First-principles data

HSE06 + SOC run on hexagonal Li₂O₂ in P6₃/mmc, No. 194, n-type carriers finished: Seebeck coefficient at 300 K and a carrier concentration of 1e+18 cm⁻³ = -531 uV/K, Seebeck coefficient at 300 K and a carrier concentration of 1e+19 cm⁻³ = -334 uV/K, Seebeck coefficient at 300 K and a carrier concentration of 1e+20 cm⁻³ = -153 uV/K, Seebeck coefficient at 300 K and a carrier concentration of 1e+21 cm⁻³ = -43 uV/K
r2SCAN + SOC run on TlSmS₂ in R3̄m, No. 166, hole transport finished: Seebeck coefficient at 300 K and a carrier concentration of 1e+18 cm⁻³ = 367 uV/K, Seebeck coefficient at 300 K and a carrier concentration of 1e+19 cm⁻³ = 181 uV/K, Seebeck coefficient at 300 K and a carrier concentration of 1e+20 cm⁻³ = 56 uV/K
r2SCAN + SOC run on MgZnS₂ in Pmn2₁, No. 31, hole transport finished: Seebeck coefficient at 300 K and a carrier concentration of 1e+18 cm⁻³ = 582 uV/K, Seebeck coefficient at 300 K and a carrier concentration of 1e+19 cm⁻³ = 386 uV/K, Seebeck coefficient at 300 K and a carrier concentration of 1e+20 cm⁻³ = 207 uV/K, Seebeck coefficient at 300 K and a carrier concentration of 1e+21 cm⁻³ = 84 uV/K
HSE06 + SOC run on Mg₅Se₄S in Immm, No. 71, n-type carriers finished: Seebeck coefficient at 300 K and a carrier concentration of 1e+18 cm⁻³ = -435 uV/K, Seebeck coefficient at 300 K and a carrier concentration of 1e+19 cm⁻³ = -242 uV/K, Seebeck coefficient at 300 K and a carrier concentration of 1e+20 cm⁻³ = -85 uV/K
HSE06 + SOC run on stillwellite-type CaBPO₅, n-type carriers finished: Seebeck coefficient at 300 K and a carrier concentration of 1e+18 cm⁻³ = -408 uV/K, Seebeck coefficient at 300 K and a carrier concentration of 1e+19 cm⁻³ = -217 uV/K, Seebeck coefficient at 300 K and a carrier concentration of 1e+20 cm⁻³ = -69 uV/K
HSE run on Tm₂O₂S in P3̄m1, No. 164, n-type carriers finished: Seebeck coefficient at 300 K and a carrier concentration of 1e+18 cm⁻³ = -519 uV/K, Seebeck coefficient at 300 K and a carrier concentration of 1e+19 cm⁻³ = -323 uV/K, Seebeck coefficient at 300 K and a carrier concentration of 1e+20 cm⁻³ = -144 uV/K, Seebeck coefficient at 300 K and a carrier concentration of 1e+21 cm⁻³ = -39 uV/K
HSE06 + SOC run on Ba₅P₄ in Cmce, No. 64, hole transport finished: Seebeck coefficient at 300 K and a carrier concentration of 1e+18 cm⁻³ = 497 uV/K, Seebeck coefficient at 300 K and a carrier concentration of 1e+19 cm⁻³ = 303 uV/K, Seebeck coefficient at 300 K and a carrier concentration of 1e+20 cm⁻³ = 133 uV/K, Seebeck coefficient at 300 K and a carrier concentration of 1e+21 cm⁻³ = 54 uV/K
HSE06 + SOC run on LaInO₃ in Imma, No. 74, hole transport finished: Seebeck coefficient at 300 K and a carrier concentration of 1e+18 cm⁻³ = 600 uV/K, Seebeck coefficient at 300 K and a carrier concentration of 1e+19 cm⁻³ = 402 uV/K, Seebeck coefficient at 300 K and a carrier concentration of 1e+20 cm⁻³ = 207 uV/K, Seebeck coefficient at 300 K and a carrier concentration of 1e+21 cm⁻³ = 74 uV/K
r2SCAN + SOC run on AgCuHgSiSe₄ in I4̄, No. 82, n-type carriers (remark: The undoped crystal's own electrons and holes change the coefficient by 10 μV/K or more up to 10¹⁸ per cm³ at 600 K and up to 10¹⁹ at 900 K, and the second set's often at heavier doping and lower temperature too. Those values hang on the gap, and on giving electrons and holes the same relaxation time. r2SCAN usually makes a gap too narrow. HSE06 gives these bands a gap of 0.80 eV) finished: Seebeck coefficient at 300 K and a carrier concentration of 1e+18 cm⁻³ = -147 uV/K, Seebeck coefficient at 300 K and a carrier concentration of 1e+19 cm⁻³ = -58 uV/K, Seebeck coefficient at 300 K and a carrier concentration of 1e+20 cm⁻³ = -51 uV/K
r2SCAN + SOC run on Cu₂ScGaO₄ in P3̄m1, No. 164, hole transport (remark: The undoped crystal's own electrons and holes change the coefficient by 10 μV/K or more up to 10¹⁸ per cm³ at 900 K, and the second set's often at heavier doping and lower temperature too. Those values hang on the gap, and on giving electrons and holes the same relaxation time. r2SCAN usually makes a gap too narrow. HSE06 gives these bands a gap of 2.50 eV) finished: Seebeck coefficient at 300 K and a carrier concentration of 1e+18 cm⁻³ = 804 uV/K, Seebeck coefficient at 300 K and a carrier concentration of 1e+19 cm⁻³ = 605 uV/K, Seebeck coefficient at 300 K and a carrier concentration of 1e+20 cm⁻³ = 407 uV/K, Seebeck coefficient at 300 K and a carrier concentration of 1e+21 cm⁻³ = 210 uV/K
HSE06 + SOC run on Li₂IrGa in F4̄3m, No. 216, n-type carriers finished: Seebeck coefficient at 300 K and a carrier concentration of 1e+18 cm⁻³ = -3 uV/K, Seebeck coefficient at 300 K and a carrier concentration of 1e+19 cm⁻³ = -3 uV/K, Seebeck coefficient at 300 K and a carrier concentration of 1e+20 cm⁻³ = -3 uV/K, Seebeck coefficient at 300 K and a carrier concentration of 1e+21 cm⁻³ = -3 uV/K
r2SCAN + SOC run on Ca2Al2O5 in Ima2, electrons finished: Seebeck coefficient at 300 K and a carrier concentration of 1e+18 cm⁻³ = -402 uV/K, Seebeck coefficient at 300 K and a carrier concentration of 1e+19 cm⁻³ = -211 uV/K, Seebeck coefficient at 300 K and a carrier concentration of 1e+20 cm⁻³ = -68 uV/K
HSE06 + SOC run on Cd2Ru(CN)6 in P-31m, holes finished: Seebeck coefficient at 300 K and a carrier concentration of 1e+18 cm⁻³ = 586 uV/K, Seebeck coefficient at 300 K and a carrier concentration of 1e+19 cm⁻³ = 390 uV/K, Seebeck coefficient at 300 K and a carrier concentration of 1e+20 cm⁻³ = 212 uV/K, Seebeck coefficient at 300 K and a carrier concentration of 1e+21 cm⁻³ = 94 uV/K
r2SCAN + SOC run on Sr2CdAs2 in Cmc21, holes (remark: The undoped crystal's own electrons and holes change the coefficient by 10 μV/K or more up to 10¹⁸ per cm³ at 900 K, and the second set's often at heavier doping and lower temperature too. Those values hang on the gap, and on giving electrons and holes the same relaxation time. r2SCAN usually makes a gap too narrow. HSE06 gives these bands a gap of 1.19 eV) finished: Seebeck coefficient at 300 K and a carrier concentration of 1e+18 cm⁻³ = 411 uV/K, Seebeck coefficient at 300 K and a carrier concentration of 1e+19 cm⁻³ = 224 uV/K, Seebeck coefficient at 300 K and a carrier concentration of 1e+20 cm⁻³ = 96 uV/K, Seebeck coefficient at 300 K and a carrier concentration of 1e+21 cm⁻³ = 38 uV/K
r2SCAN + SOC run on Zn₃BeTe₄ in P4̄3m, No. 215, n-type carriers finished: Seebeck coefficient at 300 K and a carrier concentration of 1e+18 cm⁻³ = -469 uV/K, Seebeck coefficient at 300 K and a carrier concentration of 1e+19 cm⁻³ = -279 uV/K, Seebeck coefficient at 300 K and a carrier concentration of 1e+20 cm⁻³ = -127 uV/K, Seebeck coefficient at 300 K and a carrier concentration of 1e+21 cm⁻³ = -47 uV/K
r2SCAN + SOC run on NaNdS₂ in R3̄m, No. 166, n-type carriers finished: Seebeck coefficient at 300 K and a carrier concentration of 1e+18 cm⁻³ = -531 uV/K, Seebeck coefficient at 300 K and a carrier concentration of 1e+19 cm⁻³ = -334 uV/K, Seebeck coefficient at 300 K and a carrier concentration of 1e+20 cm⁻³ = -152 uV/K, Seebeck coefficient at 300 K and a carrier concentration of 1e+21 cm⁻³ = -42 uV/K
r2SCAN + SOC run on Pb4Zr3TiO12 in Cm, holes finished: Seebeck coefficient at 300 K and a carrier concentration of 1e+18 cm⁻³ = 570 uV/K, Seebeck coefficient at 300 K and a carrier concentration of 1e+19 cm⁻³ = 372 uV/K, Seebeck coefficient at 300 K and a carrier concentration of 1e+20 cm⁻³ = 186 uV/K, Seebeck coefficient at 300 K and a carrier concentration of 1e+21 cm⁻³ = 65 uV/K
r2SCAN + SOC run on C₆H₈AgN₃O₂ in P2₁, No. 4, n-type carriers finished: Seebeck coefficient at 300 K and a carrier concentration of 1e+18 cm⁻³ = -658 uV/K, Seebeck coefficient at 300 K and a carrier concentration of 1e+19 cm⁻³ = -459 uV/K, Seebeck coefficient at 300 K and a carrier concentration of 1e+20 cm⁻³ = -262 uV/K, Seebeck coefficient at 300 K and a carrier concentration of 1e+21 cm⁻³ = -78 uV/K
r2SCAN + SOC run on Ca₅Ge₃ in I4/mcm, No. 140, n-type carriers (remark: The undoped crystal's own electrons and holes change the coefficient by 10 μV/K or more up to 10²⁰ per cm³ at 300 K, up to 10²⁰ at 600 K and up to 10²⁰ at 900 K, and the second set's often at heavier doping and lower temperature too. Those values hang on the overlap, and on giving electrons and holes the same relaxation time. r2SCAN can close a real gap. HSE06 gives these bands no gap) finished: Seebeck coefficient at 300 K and a carrier concentration of 1e+18 cm⁻³ = -7 uV/K, Seebeck coefficient at 300 K and a carrier concentration of 1e+19 cm⁻³ = -8 uV/K, Seebeck coefficient at 300 K and a carrier concentration of 1e+20 cm⁻³ = -21 uV/K, Seebeck coefficient at 300 K and a carrier concentration of 1e+21 cm⁻³ = -26 uV/K
r2SCAN + SOC run on CdPo in F-43m, holes (remark: The undoped crystal's own electrons and holes change the coefficient by 10 μV/K or more up to 10¹⁹ per cm³ at 300 K, up to 10¹⁹ at 600 K and up to 10²⁰ at 900 K, and the second set's often at heavier doping and lower temperature too. Those values, of which some even have their sign reversed, hang on the gap, and on giving electrons and holes the same relaxation time. r2SCAN can close a real gap. HSE06 gives these bands no gap) finished: Seebeck coefficient at 300 K and a carrier concentration of 1e+18 cm⁻³ = -30 uV/K, Seebeck coefficient at 300 K and a carrier concentration of 1e+19 cm⁻³ = 134 uV/K, Seebeck coefficient at 300 K and a carrier concentration of 1e+20 cm⁻³ = 85 uV/K, Seebeck coefficient at 300 K and a carrier concentration of 1e+21 cm⁻³ = 24 uV/K
r2SCAN + SOC run on tetragonal WSi₂ in I4/mmm, No. 139, n-type carriers (remark: The undoped crystal's own electrons and holes change the coefficient by 10 μV/K or more up to 10²¹ per cm³ at 300 K, up to 10²¹ at 600 K and up to 10²¹ at 900 K, and the second set's often at heavier doping and lower temperature too. Those values hang on the overlap, and on giving electrons and holes the same relaxation time. HSE06 gives these bands no gap) finished: Seebeck coefficient at 300 K and a carrier concentration of 1e+18 cm⁻³ = -1 uV/K, Seebeck coefficient at 300 K and a carrier concentration of 1e+19 cm⁻³ = -1 uV/K, Seebeck coefficient at 300 K and a carrier concentration of 1e+20 cm⁻³ = -1 uV/K, Seebeck coefficient at 300 K and a carrier concentration of 1e+21 cm⁻³ = -1 uV/K
r2SCAN + SOC run on TiTeSe₄ in Imma, No. 74, n-type carriers (remark: The undoped crystal's own electrons and holes change the coefficient by 10 μV/K or more up to 10¹⁸ per cm³ at 300 K, up to 10²⁰ at 600 K and up to 10²⁰ at 900 K, and the second set's often at heavier doping and lower temperature too. Those values, of which some even have their sign reversed, hang on the gap, and on giving electrons and holes the same relaxation time. r2SCAN usually makes a gap too narrow. HSE06 gives these bands a gap of 0.45 eV) finished: Seebeck coefficient at 300 K and a carrier concentration of 1e+18 cm⁻³ = -332 uV/K, Seebeck coefficient at 300 K and a carrier concentration of 1e+19 cm⁻³ = -336 uV/K, Seebeck coefficient at 300 K and a carrier concentration of 1e+20 cm⁻³ = -171 uV/K, Seebeck coefficient at 300 K and a carrier concentration of 1e+21 cm⁻³ = -71 uV/K
r2SCAN + SOC run on ZnIn₂GeN₄ in I4̄2m, No. 121, n-type carriers (remark: The undoped crystal's own electrons and holes change the coefficient by 10 μV/K or more up to 10¹⁸ per cm³ at 900 K, and the second set's often at heavier doping and lower temperature too. Those values hang on the gap, and on giving electrons and holes the same relaxation time. r2SCAN usually makes a gap too narrow. HSE06 gives these bands a gap of 1.54 eV) finished: Seebeck coefficient at 300 K and a carrier concentration of 1e+18 cm⁻³ = -201 uV/K, Seebeck coefficient at 300 K and a carrier concentration of 1e+19 cm⁻³ = -67 uV/K
r2SCAN + SOC run on Sr2BiGaO6 in I4/m, holes (remark: The undoped crystal's own electrons and holes change the coefficient by 10 μV/K or more up to 10¹⁹ per cm³ at 900 K, and the second set's often at heavier doping and lower temperature too. Those values hang on the gap, and on giving electrons and holes the same relaxation time. r2SCAN usually makes a gap too narrow. HSE06 gives these bands a gap of 1.80 eV) finished: Seebeck coefficient at 300 K and a carrier concentration of 1e+18 cm⁻³ = 749 uV/K, Seebeck coefficient at 300 K and a carrier concentration of 1e+19 cm⁻³ = 550 uV/K, Seebeck coefficient at 300 K and a carrier concentration of 1e+20 cm⁻³ = 352 uV/K, Seebeck coefficient at 300 K and a carrier concentration of 1e+21 cm⁻³ = 160 uV/K